DFT results

Task: estimate the HSE06 result for a substitutional lead impurity at the indium site in In$_{2}$Ga$_{2}$PAs$_{3}$ [Amm2] (substituted fraction x = 1/8).
Answer: calculated widest gap near the Fermi level 0.381 eV and calculated gap between filled and empty levels 0.000 eV